First-principles data

## Sb2Te3, recoiling Te atom, tetradymite structure, primary knock-on atom coordinated by 3 Sb, 140-atom simulation cell at 0 K with the r2SCAN+rVV10 lattice, Miller-Bravais recoil direction [0.93 -1 0.07 -0.01], 36° from the nearest bond direction, straight-line path passing 1.8 Å from the Sb atom 2.4 Å ahead, single 8.29 eV recoil event
r²SCAN molecular dynamics results
E_pot(t = 81.26 fs) − E_pot(perfect crystal): 4.10 eV
E_pot(t = 118.36 fs) − E_pot(perfect crystal): 5.25 eV
E_pot(t = 177.77 fs) − E_pot(perfect crystal): 6.47 eV
E_pot(t = 267.77 fs) − E_pot(perfect crystal): 5.81 eV
E_pot(t = 395.27 fs) − E_pot(perfect crystal): 5.14 eV
E_pot(t = 590.27 fs) − E_pot(perfect crystal): 5.32 eV